amorphous SiO₂ with 4.1 OH per 100 Å² of surface, WCl5 adsorbed on a full inhibitor layer of bis(dimethylamino)dimethylsilane (bound by SiMe2(NMe2)2 + H* → SiC4H12N* + C2H7N; 2.1 per nm²), less one molecule per cell,, slab cell with a surface area of 1.45 nm²
functional: r2SCAN+rVV10
remark: a better pose may have been missed; one patch of a glass that a learned potential made; the reference layer relaxed to a lower form; the slab has a lower form
shortest distance from the molecule's W to an inhibitor's N: 2.42 Å
height of the precursor's W above the undisturbed layer's top heavy atom: 1.5 Å
net Bader charge of the adsorbed molecule: -0.16 e